DFT results

SCAN predicts that β-PdCu (remark: doubtful) has a density of states within about 0.2 eV of the Fermi level of 0.628 states/eV per atom.

DFT-r2SCAN predicts that Al3Ga2BN6 [P3m1, #156] has a formation energy of -1.06 eV/atom.

PBE+D3(BJ)-ATM gives GaVMg14 [Amm2, #38] a calculated band gap of 0.00 eV.

DFT-PBE gives BaPbOS [R3m] (+2% uniaxial strain along [0001]) a mean electron effective mass of 0.29 m_e.

DFT-PBE predicts that a freestanding sheet of ZnSn3O4 (+1.5% biaxial strain in its plane) has a hole mass (harmonic mean over directions) of 3.521 m_e.

PBE+U predicts that Cr4Sr2O9F2 [C2/m, #12] has a volume of 11.9 Å³/atom.

PET-MAD-S 1.6+D3(BJ) (machine-learned potential) predicts that BiSbSe3 [R3m, #160] has a formation energy of -0.37 eV/atom.

DFT-HSE06 gives PbSiC2 [P-4m2, #115] a calculated band gap of 1.68 eV.

SevenNet-0+D3(BJ) (machine-learned potential) gives a freestanding sheet of ZrS2 (+2% biaxial strain in its plane) a lowest optical phonon at the zone centre (negative if imaginary) of 155.2 cm⁻¹.

DFT-PBE gives W2Ag [Fmmm] (+0.75% uniaxial strain along [100]) a volume of 16.6 Å³/atom.

DFT-r2SCAN gives NbScBa2O6 [Pmm2, #25] (-1.2% biaxial strain in the (010) plane) a volume of 13.9 Å³/atom.

DFT-PBE gives TaNb4C2N3 [P-6m2, #187] a volume of 11.2 Å³/atom.

SevenNet-0 (machine-learned potential) gives PdFe [R-3m, #166] a volume of 13.8 Å³/atom.

PET-OMat-S (machine-learned potential) gives Cu3Co [C2/m, #12] a formation energy of 0.12 eV/atom.

DFT (LDA) gives rock-salt ZnO [Fm-3m, #225] (remark: doubtful: it includes the strain energy of another functional's geometry) a formation energy of -1.56 eV/atom. When ZnO (P63mc) is measured, the formation enthalpy is -348.28 kJ/mol (298.15 K).

RPBE gives γ-TiH [P42/mmc, #131] (at 7.5 GPa) a density of states within about 0.2 eV of the Fermi level of 0.530 states/eV per atom and a mean Fermi velocity of 2.696 10⁵ m/s.

GLLB-SC gives SnSi5Ge6 [Cm, #8] (+1% uniaxial strain along [010]) a calculated band gap of 0.68 eV.

vdW-DF-C09 predicts that Ge5STe4 [I4/mmm] has a volume of 25.7 Å³/atom.

DFT-PBEsol gives a freestanding sheet of ReMoS2Te2 (-1.2% uniaxial strain along a shortest lattice vector) a transverse strain in the plane of 0.305 %.

DFT-PBE gives Co2SrP4 [Fddd, #70] a volume of 16.6 Å³/atom.

DFT-HSE06 gives chalcopyrite InLiTe2 [I-42d, #122] (+3% biaxial strain in the (001) plane) a calculated smallest direct gap of 2.064 eV. Measurements on unstrained InLiTe2 (tetragonal, I-42d) find a band gap of 1.5 eV (direct).

r2SCAN+D4 predicts that MgSe [R3m, #160] has a volume of 26.0 Å³/atom.

DFT-HSE06 gives a freestanding sheet of WSeTe a calculated band gap of 1.97 eV.

DFT-PBEsol predicts that ordered Zr0.25Hf0.75O2 [P-4m2, #115] (remark: doubtful) has a hole mass (harmonic mean over directions) of 2.071 m_e.

DFT-PBE predicts that Nb2V4N3 [C2/m, #12] has a formation energy of -0.93 eV/atom.

GW (G0W0@PBE) gives GeSi2 [P-3m1, #164] a calculated smallest direct gap of 1.749 eV.

PBE0 gives SnO2 [P6222] a calculated smallest direct gap of 4.358 eV. Experiment gives SnO2 (rutile, P42/mnm) a band gap of 3.5 eV.

DFT (LDA) predicts that SnCO4 [Cc, #9] (remark: doubtful: it includes the strain energy of another functional's geometry) has a formation energy of -1.48 eV/atom.

DFT-PBE predicts that CrZrSi2 [Immm, #71] has a calculated gap between filled and empty bands at the mesh's k-points, which can be wider than the band gap (0 if under 0.1 eV) of 0.00 eV.

DFT-PBE gives Ga2AlN3 [P3m1] a lattice constant a of 3.182 Å, a lattice constant c of 7.795 Å, a density of 5.065 g/cm³ and a mean distance to the nearest neighbour of 1.933 Å.

PBE+D3(BJ) gives ReTiS2Se2 [Pm, #6] a volume of 18.9 Å³/atom.

RPBE predicts that cubic perovskite MoBaO3 [Pm-3m, #221] has a density of states within about 0.2 eV of the Fermi level of 0.409 states/eV per atom.